First-principles data

When the gas-phase electron-impact dissociative ionization Ru(CO)₃(PF₃) + e⁻ → CO⁺ + Ru(CO)₂(PF₃) + 2e⁻ is calculated with B2GP-PLYP-D3(BJ)//ωB97X-D3(BJ) (remark: not checked against measurements), the thermodynamic energy threshold E_thr at 0 K is 15.88 eV.
We ran optB88-vdW//rev-vdW-DF2 on Al(C₂H₅)₃* + Ti(CH₃)Cl₃* -> Al(C₂H₅)₃Cl* + Ti(CH₃)Cl₂* on γ-TiAl(110) with Al termination (remark: the same calculation in rev-vdW-DF2 missed its lab check; the saddle is only one stage's, and another may be higher; DFT didn't follow the whole path) and found that its activation energy E_a (reference: reactants adsorbed separately) is 0.60 eV.
When CsCl-structured IrAl(110) with 1 Ir adatom/cell (101 Å² surface cell) is calculated with DFT-r2SCAN, the mean Al–Ir bond distance across the interface between added atoms and substrate is 2.32 Å and the mean adsorbate–surface bond length d(Ir–Ir) is 2.66 Å.
When gaseous AsN (name: arsenic mononitride) is calculated with ωB97M-V//ωB97X-D3(BJ), the contribution of arsenic 4p atomic orbitals to the molecular orbital holding the excess electron in the relaxed anion is 56 %, the contribution of nitrogen 2p atomic orbitals to the molecular orbital holding the excess electron in the relaxed anion is 37 %, the excess-electron orbital weight outside the occupied free-atom shells (relaxed anion) is 7 % and the excess-electron orbital RMS radius (optimised anion) is 2.0 Å.
We ran DFT-r2SCAN on an O atom (bonded to 1 Ga and 2 Zn; 2.86 Å from the defect) at an O vacancy holding one H (charge -1; as H on metal; the missing O was bonded to 2 Ga and 1 Zn; nearest metals Ga at 1.6 Å, Ga at 1.7 Å, Zn at 2.1 Å, Zn at 2.6 Å and Zn at 3.5 Å) in a-GaZnO (Ga:Zn = 1:2) (remark: not checked against measurements; a learned potential made the glass; metals trap two of the electrons, and in HSE06 such forms are almost never as stable as charge +1; without the cell's charged background, about 0.2 eV higher per unit of positive charge; with the core hole its sign may differ) and found that its initial-state chemical shift of the O 1s binding energy from its mean in the defect-free film is -0.18 eV and its initial-state O 1s core-level shift (CLS) from the same atom's binding energy in the pristine structure is -0.11 eV.
We ran RPBE on a near-interface C dangling bond with three Si back-bonds at Al₂O₃/4H-SiC(0001) (1.0 Å into the 4H-SiC from interface 2, the C face, (000-1), of 4H-SiC against Al2O3, total charge 0, reaction: among the atoms of C• + H2, a step that breaks C-H and Al-H and forms C-H, Al-H and Al-H) (remark: one path at one site in one model; an end point may not be fully relaxed; the path dips below its start; the same calculation in HSE06 missed its lab check) and found that its reaction energy is -0.67 eV.
We ran r2SCAN-D4//ωB97X-D3(BJ) on the CoI(CO)⁻ + CO⁺ ion-pair channel of gas-phase CoI(CO)₂ under electron impact (remark: not checked against measurements) and found that its thermodynamic energy threshold E_thr at 0 K is 13.09 eV.
We ran DD-RSH-CAM on a gallium-on-germanium substitution (GaGe) in cristobalite-like germanium diselenide (I-42d) (remark: this method missed its lab check) and found that its trap level E_t − E_v (+/−) is 0.53 eV and its trap depth E_c − E_t (+/−) is 2.34 eV.